DFT results

* amorphous SiO2 with 4.1 OH per nm², carrying the product of O-H* + Mo(cht)(CO)3 → O-Mo(CO)3(cht·H)*, reaction Mo(CO)3(cht·H)* + H2 → MoH(CO)3(cht·H)* + H* (with that H on an atom that held the fragment), slab cell with a surface area of 1.45 nm²: optB88-vdW//r2SCAN+rVV10 (remark: not checked against measurements; a lower path may exist; one patch of a glass that a learned potential made; the reference surface relaxed to a lower form; the slab has a lower form) transition-state energy referenced to the reactants at infinite separation 1.23 eV
* bare Ru(0001), reaction Ru(chd)(CO)3 → Ru(chd)(CO)2* + CO* (Ru(chd)(CO)3 = tricarbonyl(1,3-cyclohexadiene)ruthenium) at a full inhibitor layer of butanethiol (bound by BuSH → C4H9S* + ½ H2; 5.7 per nm²), 1.57 nm² cell: rev-vdW-DF2//r2SCAN+rVV10 (remark: not checked against measurements; from a constrained structure, not a true saddle; the inhibitors move aside, over an unknown barrier; the top may be a constrained point on the way into the layer) transition-state energy referenced to the reactants at infinite separation 3.45 eV, shift of the transition-state energy by the inhibitor, inhibited less uninhibited surface, each at its best site 6.89 eV